compound & symmetry & theory & result \\
\hline
CrNb2Te6 & P-1 & r2SCAN+rVV10 & Te 5p orbital occupancy per atom 4.2; normalized first moment of the occupied Te 5p projected density of states about E$_{F}$ -2.79 eV \\
Ni7InSb2 & I4/mmm & r²SCAN & 450 nm reflectance 49 %; 550 nm reflectance 61 %; 633 nm reflectance 66 %; 650 nm reflectance 67 % \\
Pb(NH$_{3}$)$_{2}$Cl$_{2}$ & C2/m & r2SCAN+rVV10 shifted to the HSE06 gap & static index of refraction (electronic only) 1.75; optical dielectric constant 3.07; real part of the complex refractive index at 589 nm 1.80; long-wavelength refractive-index anisotropy 0.098; birefringence value (Δn) at λ = 589 nm 0.110; Abbe number 25 \\
Mg$_{8}$Zn$_{2}$In & Immm & r²SCAN & average net Bader charge per Mg atom 1.32 e; average net Bader charge per Zn atom -3.40 e; average net Bader charge per In atom -3.77 e \\
Y$_{8}$Ga$_{3}$Se$_{4}$S & R$\bar{3}$m & r²SCAN & 450 nm reflectance 32 %; 550 nm reflectance 35 %; 633 nm reflectance 38 %; 650 nm reflectance 39 % \\
Zr$_{2}$VPd$_{9}$ & P4/mmm & r²SCAN & Zr 4d PDOS at E$_{F}$ (states/eV/Zr atom) 0.24; V 3d PDOS at E$_{F}$ (states/eV/V atom) 1.02; Pd 4d PDOS at E$_{F}$ (states/eV/Pd atom) 0.073 \\
LaP & P6$_{3}$/mmc & r2SCAN+rVV10 & average net Bader charge per La atom 1.67 e; average net Bader charge per P atom -1.67 e \\
LiSrLa3FeO8 & Amm2 & r2SCAN+U & average volume per atom 13.1 Å^3/atom \\